First-principles data

DD-r²SCAN run on monoclinic HfO2 (P21/c), interstitial Ru, net spin 2 μB at charge +4 and 1 μB at charge +3 (remark: an unsure charge correction; such values missed their lab check) finished: emission width at 0 K (electron capture at charge +4) = 0.52 eV